DFT results

Compound; System; Theory; Remark; Result
F-terminated α-Al2O3(0001) (15.3 F/nm²); ligand transfer F* + Si(CH3)4 → CH3* + SiF(CH3)3, which hands CH3 to a top Al atom (originally bonded to 3 O and 3 F), in-plane supercell area: 1.37 nm2; rev-vdW-DF2//r2SCAN+rVV10; not checked against measurements; "reactant adsorption energy before reaction (negative means binding) -0.24 eV; reaction energy ΔE = E(separated products) − E(separated reactants), lowest-energy surface structure found 1.27 eV"
amorphous In-Ga-Zn-O (In:Ga:Zn = 2:2:1); O atom (bonded to 2 In, 1 Ga and 1 Zn at 1.89 to 2.15 Å), undefected host, quenched structure no. 5; r2SCAN meta-GGA; "such values missed their lab check; a learned potential made the glass"; "oxygen-17 quadrupolar coupling C_Q -2.63 MHz; η_Q 0.55"
tin adatom on copper (111); before reaction with the surface; DFT (PBEsol); "the same calculation in r2SCAN+rVV10 missed its lab check; the program warned about an electronic state"; atomic binding energy to the surface, referenced to the atom in vacuum (positive if bound) 3.71 eV
rock salt-type Ga0.75Sc0.25N:Gd (8.33% of cations); fully relaxed Ga32Sc12Gd4N48 supercell, one special quasi-random structure; DFT-LDA; the same calculation in r2SCAN+rVV10 missed its lab check; energy relative to the wurtzite-type (B4) structure 379.9 meV per formula unit
amorphous InGaZnO4; "O atom (bonded to 3 In and 1 Zn; 3.31 Å from the defect) at an O vacancy holding one H (charge +1; as H on metal; the missing O was bonded to 1 In and 2 Ga; nearest metals Ga at 1.9 Å, Ga at 2.1 Å, In at 2.3 Å, Zn at 2.8 Å and Zn at 3.1 Å)"; r2SCAN meta-GGA; "such values missed their lab check; a learned potential made the glass; includes a lasting rearrangement of the glass"; "oxygen-17 quadrupolar coupling C_Q -2.33 MHz; η_Q 0.60"
gas-phase reaction Hf(iPr)Cl3 → HfHCl3 + propene; -; ωB97M(2)//PBE0-D3(BJ); not checked against measurements; Δ‡H at 298 K (one step) 127.6 kJ mol⁻¹
gaseous WEt5; -; PBE0-D3(BJ); -; "shortest W-C bond in the coordination sphere of the central atom 2.123 angstrom; d_max(W-C), center to ligand 2.153 angstrom; partial charge on the central W from IAO population analysis 1.25 e; central-atom W charge from Bader charge analysis 1.89 e"
lone nickel adatom on suspended monolayer graphene with a subnanometre pore of one missing C6 ring, its 6 rim atoms replaced by nitrogen; at its adsorption site; r2SCAN+rVV10; -; "Bader charge of Ni 0.82 e; distance of closest approach between Ni and N atoms 1.96 angstrom"